DFT results

## amorphous InGaZnO4 (a-InGaZnO4), O atom (bonded to 1 In, 1 Ga and 1 Zn; 2.42 Å from the defect) at interstitial H (charge -1; as a hydroxyl; nearest metals Zn at 2.6 Å, Zn at 2.7 Å, In at 2.7 Å, In at 2.9 Å and Zn at 3.4 Å)
HSE06 on r²SCAN geometries results
remark: such values missed their lab check; a learned potential made the glass; it may ionize in a larger cell; metals trap two of the electrons, and in HSE06 such forms are almost never as stable as charge +1; the sign means little, as η is near 1
¹⁷O quadrupolar coupling constant C_Q: 4.10 MHz